Calculated properties

- ScAlO3 (R32), Ge substituting for Al (Ge_Al), on 1 of 8 sublattice sites: PBE0 calculated largest Eg near the Fermi energy 3.479 eV, calculated ε(lowest unoccupied) − ε(highest occupied) 1.901 eV, net magnetic moment of the simulation cell (spin only) 1 Bohr magnetons, maximum spin magnetic moment on a single atom 0.347 Bohr magnetons
- (11-20) PbSnSSe surface (R3m), t_film = 8.4 Å: GGA-PBE (remark: doubtful: it includes the strain energy of another functional's geometry) surface energy per unit area 0.2 J/m²
- Na2Ge2Se5 (Cmcm), As substituting for Se (As_Se) (site 2 of 5), on 1 of 20 sublattice sites: GGA-PBEsol lattice constant a 13.53 Å, length of lattice vector b 13.33 Å, cell length c 10.61 Å, mean nearest-neighbor distance dNN of the dopant site 2.355 Å, relative variation of the volume per atom -2.164 %
- (100) RbLiS surface (P4/nmm), t_film = 6.5 Å: GGA-PBEsol calculated min. direct gap 2.129 eV